With r2SCAN on HSE06 geometries, we obtain for the (Y_Hf–W_Hf) defect complex in baddeleyite-type HfO2 (0 charge state, S = 1/2, symmetry close to C1) a total net spin on hafnium atoms of 0.04 electrons, a total net spin on oxygen atoms of 0.22 electrons, a total net spin on tungsten atoms of 0.74 electrons and a total net spin on yttrium atoms of 0.00 electrons.